Task: estimate the DFT (r2SCAN) result for Sc5InAl4 (space group P4/mmm, No. 123).
Answer: average Bader charge of Sc 1.28 e, average Bader charge of In -1.23 e and average Bader charge of Al -1.30 e

Q: What does DFT (r2SCAN) give for Nb3VGa2C2 (space group P3m1, No. 156)?
A: The average Bader charge of Nb is 1.25 e, the average Bader charge of V is 1.25 e, the average Bader charge of Ga is -0.66 e and the average Bader charge of C is -1.84 e.

Q: What does DFT (r2SCAN) give for Y3Ir2Cu (space group Pnma, No. 62)?
A: The average Bader charge of Y is 1.63 e, the average Bader charge of Ir is -2.18 e and the average Bader charge of Cu is -0.53 e.

Task: estimate the DFT (r2SCAN) result for Sc3O3N (space group P21/m).
Answer: average Bader charge of Sc 2.01 e, average Bader charge of O -1.40 e and average Bader charge of N -1.84 e

Q: What does DFT (r2SCAN) give for Zn2GaAl5 (space group Cmcm)?
A: The average Bader charge of Zn is -0.45 e, the average Bader charge of Ga is -0.76 e and the average Bader charge of Al is 0.33 e.

Task: estimate the DFT (r2SCAN) result for RhZn7 (space group Fm-3m).
Answer: average Bader charge of Rh -0.70 e and average Bader charge of Zn 0.10 e

Task: estimate the DFT (r2SCAN) result for Y2Au4Ga3Al (space group P-4m2, No. 115).
Answer: average Bader charge of Y 1.80 e, average Bader charge of Au -1.54 e, average Bader charge of Ga 0.28 e and average Bader charge of Al 1.72 e

Q: What does DFT (r2SCAN) give for La3Mg4Ge4 (space group Immm, No. 71)?
A: The average Bader charge of La is 1.35 e, the average Bader charge of Mg is 1.47 e and the average Bader charge of Ge is -2.48 e.

Task: estimate the r2SCAN+rVV10 result for C24H18Cu2I2N4O3 (space group C2, No. 5).
Answer: average Bader charge of N -1.32 e, average Bader charge of H 0.12 e, average Bader charge of Cu 0.46 e, average Bader charge of C 0.28 e, average Bader charge of O -1.21 e and average Bader charge of I -0.46 e

Q: What does r2SCAN+rVV10 give for CuAlBr4 (space group P-42c, No. 112)?
A: The average Bader charge of Cu is 0.54 e, the average Bader charge of Al is 2.35 e and the average Bader charge of Br is -0.72 e.

Task: estimate the DFT (r2SCAN) result for Y2Zn2Sn (space group P4/mbm, No. 127).
Answer: average Bader charge of Y 1.54 e, average Bader charge of Zn -1.02 e and average Bader charge of Sn -1.03 e

Task: estimate the r2SCAN+rVV10 result for Na2SnGeBr6 (space group R3, No. 146).
Answer: average Bader charge of Na 0.87 e, average Bader charge of Sn 1.18 e, average Bader charge of Ge 1.01 e and average Bader charge of Br -0.66 e

Q: What does DFT (r2SCAN) give for MgCuGa (space group Imma)?
A: The average Bader charge of Mg is 1.58 e, the average Bader charge of Cu is -0.79 e and the average Bader charge of Ga is -0.79 e.

Task: estimate the DFT (r2SCAN) result for AgAu3Sn2 (space group Cmcm, No. 63).
Answer: average Bader charge of Ag 0.20 e, average Bader charge of Au -0.57 e and average Bader charge of Sn 0.76 e

Task: estimate the DFT (r2SCAN) result for TiNbFe2 (space group P4/mmm, No. 123).
Answer: average Bader charge of Ti 1.25 e, average Bader charge of Nb 0.73 e and average Bader charge of Fe -0.99 e

Task: estimate the r2SCAN+rVV10 result for Na2BaCeCl8 (space group P2/m, No. 10).
Answer: average Bader charge of Na 0.90 e, average Bader charge of Ba 1.61 e, average Bader charge of Ce 2.24 e and average Bader charge of Cl -0.71 e

Q: What does DFT (r2SCAN) give for La2Ag2In (space group P4/mbm, No. 127)?
A: The average Bader charge of La is 1.41 e, the average Bader charge of Ag is -1.05 e and the average Bader charge of In is -0.72 e.

Task: estimate the r2SCAN+rVV10 result for K9InSe7 (space group P21/c).
Answer: average Bader charge of K 0.79 e, average Bader charge of In 1.06 e and average Bader charge of Se -1.17 e

Task: estimate the DFT (r2SCAN) result for Ca2Y5Fe2 (space group Cmce, No. 64).
Answer: average Bader charge of Ca 0.87 e, average Bader charge of Y 0.52 e and average Bader charge of Fe -2.17 e

Q: What does DFT (r2SCAN) give for Zr4Ir2In5 (space group P2/m)?
A: The average Bader charge of Zr is 1.48 e, the average Bader charge of Ir is -1.81 e and the average Bader charge of In is -0.46 e.

Task: estimate the DFT (r2SCAN) result for CoAu5Zn6 (space group C2/m).
Answer: average Bader charge of Co 0.10 e, average Bader charge of Au -0.67 e and average Bader charge of Zn 0.54 e

Q: What does DFT (r2SCAN) give for Zr5In4Al (space group P4/mmm, No. 123)?
A: The average Bader charge of Zr is 0.85 e, the average Bader charge of In is -0.85 e and the average Bader charge of Al is -0.83 e.

Task: estimate the DFT (r2SCAN) result for Rb3TcF8 (space group P63mc, No. 186).
Answer: average Bader charge of Rb 0.92 e, average Bader charge of Tc 2.69 e and average Bader charge of F -0.68 e

Q: What does r2SCAN+rVV10 give for Rb2LiSbCl6 (space group Fm-3m)?
A: The average Bader charge of Rb is 0.89 e, the average Bader charge of Li is 0.91 e, the average Bader charge of Sb is 1.72 e and the average Bader charge of Cl is -0.74 e.

Task: estimate the r2SCAN+U result for Ag2ZnNiF6 (space group P-1, No. 2).
Answer: average Bader charge of Ag 0.80 e, average Bader charge of Zn 1.53 e, average Bader charge of Ni 1.50 e and average Bader charge of F -0.77 e

Q: What does DFT (r2SCAN) give for Y2Ru2Si (space group C2/c)?
A: The average Bader charge of Y is 1.60 e, the average Bader charge of Ru is -1.55 e and the average Bader charge of Si is -0.10 e.

Q: What does r2SCAN+rVV10 give for C24H30N4NiO2 (space group P-1, No. 2)?
A: The average Bader charge of N is -0.86 e, the average Bader charge of H is 0.04 e, the average Bader charge of Ni is 1.01 e, the average Bader charge of C is 0.15 e and the average Bader charge of O is -1.17 e.

Q: What does r2SCAN+rVV10 give for C16H10Cu3N7S3 (space group P1)?
A: The average Bader charge of Cu is 0.71 e, the average Bader charge of C is 0.30 e, the average Bader charge of N is -1.21 e, the average Bader charge of H is 0.12 e and the average Bader charge of S is 0.12 e.

Q: What does r2SCAN+rVV10 give for RbK2PaI8 (space group P2/m)?
A: The average Bader charge of Rb is 0.84 e, the average Bader charge of K is 0.82 e, the average Bader charge of Pa is 2.15 e and the average Bader charge of I is -0.58 e.

Q: What does DFT (r2SCAN) give for AgPtScO4 (space group Imma, No. 74)?
A: The average Bader charge of Ag is 0.69 e, the average Bader charge of Pt is 1.53 e, the average Bader charge of Sc is 2.11 e and the average Bader charge of O is -1.08 e.

Q: What does DFT (r2SCAN) give for RaCrN3 (space group P21/m, No. 11)?
A: The average Bader charge of Ra is 1.53 e, the average Bader charge of Cr is 1.56 e and the average Bader charge of N is -1.03 e.

Task: estimate the DFT (r2SCAN) result for La5Ga4Al (space group P4/mmm, No. 123).
Answer: average Bader charge of La 1.18 e, average Bader charge of Ga -1.20 e and average Bader charge of Al -1.10 e